DFT results

| compound | space group | system | method | remark | result |
|---|---|---|---|---|---|
| Mo3Si | Pm-3n | Cd migration by the vacancy mechanism, on Mo's site, paired with a vacancy of Mo, rich limits set by the pure elements or spontaneous vacancies, ignoring other compounds | PBEsol on r2SCAN geometries | the same calculation in r2SCAN missed its lab check; an upper bound; diffusion in real samples may be far faster | activation energy for diffusion including vacancy formation in the molybdenum-rich limit 4.26 eV; activation energy for diffusion including vacancy formation in the silicon-rich limit 3.76 eV |
| ScAl | Pm-3m | Ge migration by the vacancy mechanism, on Al's site, paired with a vacancy of Al, rich limits set by the pure elements or spontaneous vacancies, ignoring other compounds | optB86b-vdW on r2SCAN geometries | the same calculation in r2SCAN missed its lab check; the whole cell distorts, so it may depend on the cell's size; an upper bound; diffusion in real samples may be far faster | activation energy for diffusion including vacancy formation in the scandium-rich limit 2.74 eV; activation energy for diffusion including vacancy formation in the aluminum-rich limit 3.69 eV |
| Re | P63/mmc | vacancy-assisted Zr migration, substitutional on the Re site, paired with V_Re | RPBE on r2SCAN geometries | the same calculation in r2SCAN missed its lab check on differences between solutes | activation energy of diffusion with equilibrium vacancies 4.14 eV; diffusion activation energy at constant vacancy concentration 1.02 eV |
| Mo3Al | Pm-3n | Sn migration by the vacancy mechanism, on Mo's site, paired with a vacancy of Mo, rich limits set by the pure elements or spontaneous vacancies, ignoring other compounds | RPBE on r2SCAN geometries | the same calculation in r2SCAN missed its lab check; an upper bound; diffusion in real samples may be far faster | activation energy for diffusion including vacancy formation in the molybdenum-rich limit 5.33 eV; activation energy for diffusion including vacancy formation in the aluminum-rich limit 5.03 eV |
| V2AlC | P63/mmc | vacancy-assisted Na migration, substitutional on the Al site, paired with V_Al | r2SCAN | this method missed its lab check; diffusion in real samples may be far faster | activation energy of diffusion with equilibrium vacancies, referenced to bulk Al 3.90 eV |
| RhAl | Pm-3m | Ge migration by the vacancy mechanism, on Rh's site, paired with a vacancy of Rh, rich limits set by the pure elements or spontaneous vacancies, ignoring other compounds | optB86b-vdW on r2SCAN geometries | the same calculation in r2SCAN missed its lab check; an upper bound; diffusion in real samples may be far faster | activation energy for diffusion including vacancy formation in the rhodium-rich limit 4.81 eV; activation energy for diffusion including vacancy formation in the aluminum-rich limit 3.08 eV |